First-principles data

We ran r2SCAN on orthorhombic CoPd (space group Cmcm) and found that its crystallographic density D_x is 10.46 g/cc, its energy above the convex hull of competing phases is 50 meV per atom, its atomisation energy per atom is 4.38 eV/atom and its total DOS at the Fermi energy is 0.59 per eV per atom.
We ran r2SCAN+rVV10 on the (101) surface of Cu2ZnGeTe2Se2 (space group C2) and found that its semi-local DFT ionization potential (IP) is 4.99 eV and its semi-local DFT electron affinity (EA) is 4.86 eV.
When Al3O3N (space group R-3m) is calculated with derived from HSE06, and from the study of self-trapping (r2SCAN, with the carrier's self-interaction removed), with any spin-orbit correction, the calculated E_g (incl. any SOC shift) − STH level depth is 3.75 eV.
We ran the study of a defect (r2SCAN, against HSE06's band edges) on Be on the Ga site in rhombohedral HgGa4P4Se (space group R3m) and found that its E_f(defect) at E_F = (E_V + E_C)/2 for the most favorable chemical potentials is 0.28 eV.
When monoclinic ordered Mg0.6Hg0.4Se (space group C2) is calculated with G0W0 with spin-orbit coupling, the calculated band gap is 2.33 eV.
We ran HSE06 on CuAu-ordered Ga2SbAs (space group P-4m2) and found that its calculated band gap is 0.66 eV. Experiment gives GaAs0.5Sb0.5 (alloy, F-43m) a band gap of 0.81 eV.
We ran r2SCAN+rVV10 on cubic Sb4SiSe8 (space group F-43m) and found that its volume is 28.8 A^3/atom.
We ran r2SCAN on orthorhombic Mg2InPN4 (space group Pmn2_1) and found that its crystallographic density D_x is 4.37 g/cc, its energy above the convex hull of competing phases is 8 meV per atom and its atomisation energy per atom is 4.41 eV/atom.
We ran r2SCAN+rVV10 on tetragonal NaIn2PSe2 (space group I-4m2) and found that its crystallographic density D_x is 4.29 g/cc, its energy above the convex hull of competing phases is 45 meV per atom and its atomisation energy per atom is 3.31 eV/atom.
When cubic Tl4Nb4O13 (space group F-43m) is calculated with r2SCAN+rVV10, the volume is 14.2 A^3/atom.
When orthorhombic BaIn2Te4 (space group Cccm) is calculated with the study of doping limits (r2SCAN, against HSE06's band edges), the n-type doping limit below the conduction band minimum is -0.33 eV, the Fermi-level limit for hole doping, measured upward from the top of the valence band is 0.27 eV and the lesser of the p-type doping limit above E_V and the n-type doping limit below E_C is -0.33 eV.
When orthorhombic ordered Ta0.5Nb0.5 (space group Cmmm) is calculated with r2SCAN+rVV10, the crystallographic density D_x is 12.71 g/cc, the energy above the convex hull of competing phases is 8 meV per atom, the atomisation energy per atom is 7.55 eV/atom and the total DOS at the Fermi energy is 1.33 per eV per atom.